Calculated properties

Calculations on a hydrogen–lanthanum defect pair (H_i–La_Zr) in m-ZrO2 (ground-state configuration in each charge state) with DD-r2SCAN (remark: not checked against measurements) yield a relaxation volume of the defect with charge 0 of 17.1 Å³, a slope of the defect formation energy versus biaxial strain in the (001) plane (tensile positive) for charge state 0 of -284 meV/% and a slope of defect formation energy vs. axial tensile strain, uniaxial stress in the [100] direction, q = 0 of -114 meV/%.
Calculations on the surface reaction SiH2I2_ads → SiH2I_ads + I_ads on single-crystal Mo(110) with r2SCAN+rVV10//rev-vdW-DF2 (remark: the same calculation in rev-vdW-DF2 missed its lab check; it probably has a faster way to split; no saddle, as the path falls straight to the products; a reactant or product has no intact minimum; further bonds break past the saddle) yield a maximum energy along the proposed reaction path, relative to the gas-phase reactant of -0.79 eV.
Calculations on an ordered monolayer of the carboxylic acid C13H26O2 (R-COOH → RCOO* + H*, R = dodecyl, H* on a surface anion) on bare tetragonal SrTiO3(001), SrO-ended (grafting density 4.95 molecules/nm², 3 per simulation cell) with rev-vdW-DF2 (remark: not checked against measurements; includes a rearrangement of the surface) yield a ΔE_rxn per molecule (vs uncoated surface + gas, negative if favourable) of -2.91 eV and a ΔE_rxn per unit area (vs uncoated surface + gas, negative if exothermic) of -14.4 eV/nm².
Calculations on a nitrogen–aluminum defect pair (N_O–Al_Y) in cubic Y2O3 (Ia-3, cubic) (C1-symmetric defect with net charge -1) with HSE06 at r2SCAN's lattice yield an interatomic distance d_Al–O from the defect Al, averaged over 3 adjacent O atoms of 1.898 Å and a N–Al bond length at the defect of 1.920 Å.